Computed values

Compound; Symmetry; Case; Method; Remark; Result
LaCl₃; P-3, trigonal; Br atom occupying a Cl lattice site, 1 in every 18 substituted; r²SCAN; doubtful: it includes the strain energy of another functional's geometry; energy of substitution 0.5 eV
ZrSnSe₄; P2/m, monoclinic; 2D form, 2-layer stack; PBE+D3(BJ); -; work function φ 5.8 eV
HfWC; P3m1, trigonal; -; r²SCAN; -; "a 3.111 Å; length of lattice vector c 5.002 Å"
L11 NiCu; R-3m, rhombohedral; neutral Cu-site vacancy, calculated in a cell of 32 atoms; LDA; doubtful; density of states within about 0.4 eV of the Fermi energy 0.992 states/eV per atom
SiP; -; 2D form; r²SCAN; -; calculated band-gap energy 2.1 eV
ordered Si₀.₅Ge₀.₅C; -; 2D form; PET-MAD-S 1.6 (machine-learned potential); -; in-plane ⟨Y2D⟩ 154.5 N/m
CsCl-type LiAg; Pm-3m; (110) surface, 9.0 Å film; LDA; doubtful; density of states within about 0.2 eV of the Fermi energy 0.319 states/eV per atom
ordered In₀.₇₅Ga₀.₂₅Te; P-1, triclinic; -; rev-vdW-DF2; doubtful: it includes the strain energy of another functional's geometry; formation energy per atom -0.3 eV per atom
TaVO5; P21/m; (010) surface, 5.6 Å film; PET-OMat-S+D3(BJ) (machine-learned potential); -; surface energy γ 0.7 J/m^2
InAlO₃; R3m, rhombohedral; -; MACE-MPA-0 (machine-learned potential); -; average volume per atom 11 Å³/atom
InGa2AlO6; Cm; -; PBE; -; formation energy per atom -2.0 eV per atom
(11-20)-oriented ScTlS₂ surface; P6₃/mmc, hexagonal; 5.6 Å slab; PBEsol; -; ionisation energy 4.5 eV
HfSnO₄; Cmmm, orthorhombic; -; PBEsol; -; Γ-point frequency of the computational cell's topmost phonon branch 761.5 cm-1
Si; Ia-3; (110) surface, 7.1 Å film, hydrogen-capped; PBEsol; -; ionisation energy 4.7 eV
(0 1 0)-oriented ordered Ta₀.₅Nb₀.₅Al₃ surface; C2/m, monoclinic; 3.8 Å slab; r²SCAN; -; density of states within about 0.2 eV of the Fermi energy 0.892 states/eV per atom
WMoO4; -; Nb substituting for Mo in a sheet, 1 in 6; PBEsol; doubtful; "total spin magnetic moment of the cell 0.486 μ_B; largest local magnetic moment (spin contribution) 0.020 μ_B"